wurtzite AlN in P6_3mc, #186, Zr–vacancy complex (Zr_Al–V_Al), charge -1, spin 1/2, about C1 symmetry, nucleus: Al with 4 N at 1.86 to 1.89 Å, 1.89 Å from the atom with the most spin; DD-PBE0 on HSE06 geometries (remark: the sign means little, as η is near 1); quadrupole coupling constant CQ(²⁷Al): -4.38 MHz
theta-Al2O3, Mg–vacancy complex (Mg_Al–V_Al), charge -1, spin 3/2, on the Al site with 4 O at a mean 1.77 Å and the Al site with 6 O at a mean 1.93 Å, about Cs symmetry, nucleus: Al with 6 O at 1.85 to 1.95 Å, part of the defect, 3.6 Å from the atom with the most spin; PBEsol on HSE06 geometries (remark: the ground state is unsure); quadrupole coupling constant CQ(²⁷Al): 3.14 MHz; ∫(ρ↑ − ρ↓) dV over the atom's Voronoi cell: -0.001 electrons